- wurtzite GaN [P63mc], Sn on Ga's site next to interstitial N, in its lowest form at each charge: r²SCAN (remark: the pair may not be bound; not checked against measurements) (+/0) donor level above the valence band 1.24 eV, shift per unit pressure of the (+1/0) defect level measured from the valence band edge, ET − EV -18 meV/GPa, ∂(E_CBM − ε(+1/0))/∂P 53 meV/GPa
- rhombohedral TiBaO₃ [R3m], Rh_{Ba}: DD-RSH-CAM (remark: less sure for a partly filled d or f shell) acceptor ionization energy (0/−) 3.52 eV, (0/−) acceptor level below the conduction band 1.67 eV
- tantalum ad-atom on a single freestanding sheet of 2H-phase MoS₂: rev-vdW-DF2 (remark: the same atoms are lower as another defect; such values missed their lab check) (+/0) donor level above the valence band 0.84 eV, donor ionization energy (+/0) 0.88 eV, ε(+1/0) − E_vac -5.32 eV
- cubic BAs, vanadium substituting for B, ground-state configuration in each charge state: DD-r2SCAN (remark: not checked against measurements) acceptor ionization energy (0/−) 1.60 eV, shift per unit pressure of the (0/-1) defect level measured from the valence band edge, ET − EV -35 meV/GPa, ∂(E_CBM − ε(0/-1))/∂P 29 meV/GPa
- ordered Hf₀.₅Zr₀.₅O₂ [Pc], Sb_{Hf}, μ_tot(q = 0) = 1 μB, μ_tot(q = -1) = 0 μB: DD-r2SCAN (remark: one charge is never the lowest (negative U)) acceptor ionization energy (0/−) 3.34 eV, (0/−) acceptor level below the conduction band 2.99 eV
- Mg3CdTe4 [P-43m], Y on Cd's site, an ordered alloy: DD-RSH-CAM (remark: spin-orbit coupling matters here, and is left out; a lower state may be missing; a charge may not be stable; this method missed its lab check) (+/0) donor level above the valence band 3.13 eV, donor ionization energy (+/0) 0.23 eV, acceptor ionization energy (0/−) 3.20 eV, (0/−) acceptor level below the conduction band 0.16 eV
- β-Ga2O3 [C2/m], Pd on Ga's site, on the Ga site with 6 O neighbours at a mean 2.00 Å, net spin 1 μB at charge 0 and 2 μB at charge -1: r²SCAN (remark: this method missed its lab check) acceptor ionization energy (0/−) 2.44 eV, (0/−) acceptor level below the conduction band 0.58 eV
- diamond cubic Si [Fd-3m], Se on Si's site next to interstitial Ni, in its lowest form at each charge: r²SCAN (2+/+) double donor level above the valence band 0.12 eV, shift per unit pressure of the (+2/+1) defect level measured from the valence band edge, ET − EV -5 meV/GPa, ∂(E_CBM − ε(+2/+1))/∂P -13 meV/GPa
- baddeleyite-type HfO₂, V_{O}-La_{Hf} associate, ground-state configuration in each charge state: HSE (remark: not checked against measurements) (+/0) donor level above the valence band 3.95 eV, shift per unit pressure of the (+1/0) defect level measured from the valence band edge, ET − EV -3 meV/GPa, ∂(E_CBM − ε(+1/0))/∂P 3 meV/GPa
- rutile MgF₂, Nb_{Mg}: G₀W₀@r2SCAN + r2SCAN relaxation energies (remark: less sure for a partly filled d or f shell; an unsure finite-size correction; the host's gap may be too narrow; a doubtful quasiparticle; not converged with the cell's size; not checked against measurements) (3+/2+) triple donor level above the valence band 3.50 eV
- sapphire (Al₂O₃), Zn_{Al}-N_{O} associate, ground-state configuration in each charge state: r²SCAN (remark: not checked against measurements) acceptor ionization energy (0/−) 1.37 eV, shift per unit pressure of the (0/-1) defect level measured from the valence band edge, ET − EV 3 meV/GPa, ∂(E_CBM − ε(0/-1))/∂P 47 meV/GPa
- single gold atom adsorbed on a suspended TiS₃ monolayer: rev-vdW-DF2 (remark: depends on the cell's size; a carrier spreads over the cell; the same atoms are lower as another defect; such values missed their lab check) (+/0) donor level above the valence band 0.00 eV, donor ionization energy (+/0) 0.30 eV, ε(+1/0) − E_vac -5.58 eV
- luzonite Ga₀.₇₅Al₀.₂₅As, Ag_{Al}, alloy with ordered site occupancies: G₀W₀@r2SCAN + r2SCAN relaxation energies (remark: less sure for a partly filled d or f shell; not converged with the cell's size; not checked against measurements) (−/2−) double acceptor level above the valence band 0.86 eV
- single gold adatom on a free-standing 2H-WSe₂ monolayer compressed biaxially by 2%: r2SCAN+rVV10+SOC (remark: such values missed their lab check) (+/0) donor level above the valence band -0.27 eV, donor ionization energy (+/0) 1.69 eV, ε(+1/0) − E_vac -5.30 eV, acceptor ionization energy (0/−) 1.09 eV, (0/−) acceptor level below the conduction band 0.33 eV, ε(0/-1) − E_vac -3.93 eV
- WO₃ [P2₁/c], Cd_{W}: G₀W₀@r2SCAN + r2SCAN relaxation energies (remark: a charge may not be stable; the host's gap is unsure; the carriers probably lie mostly on the host's atoms; a doubtful quasiparticle; not converged with the cell's size; not checked against measurements) (+/0) donor level above the valence band 0.87 eV
- MgZn3Se4 [P-43m], B on Mg's site, an ordered alloy: DD-RSH-CAM (remark: a charge may not be stable; this method missed its lab check) (+/−) transition level above the valence band 3.27 eV, (+/−) transition level below the conduction band 0.11 eV